Computed values

At the PBEsol on r2SCAN geometries level, phosphorus in place of an copper atom in amorphous Cu50Ta50 (mean over sites) (remark: the same calculation in r2SCAN missed its lab check; a learned potential made the glass; only 1 site gave a value; sites were chosen for an easy hop of the host's atom) shows an activation energy offset from copper self-diffusion by vacancy hopping (migration energy difference minus vacancy binding energy) of 0.39 eV.